Cu3 In1 O6 (space group Cm, #8) by r²SCAN -> atomic volume 11.7 Å³ per atom
Se1 Ta1 (space group P21/m, #11) by r2SCAN+rVV10 -> atomic volume 20.0 Å³ per atom